Calculated properties

We ran Hartree-Fock on cubic RaCaScSbO6 [F-43m] (remark: doubtful: it includes the strain energy of another functional's geometry) and found that its enthalpy of mixing ΔH_mix from the Fm-3m end members Ra2ScSbO6 and Ca2ScSbO6 is 29.74 meV/atom.